PBEsol on r2SCAN+rVV10 geometries gives Al in place of Zr paired with a vacancy of O at the 180° domain wall on (010) in polar orthorhombic (Pca21) ZrO2 (with the tetragonal pattern reversed and the polar layers in register, which is locally Pbca, charge +1, defect at (0, 0, 0) and (-0.25, -0.25, -0.25) of the non-polar parent's cell, 3-fold O site, one defect per 54 Å² of wall) (remark: not checked against measurements; the defect partly reverses its neighbours; the defect changes its form as the wall passes; uncorrected for its images' field, which can attract the wall) a magnitude of the energy change of the defect from one domain to the other of 0.313 eV.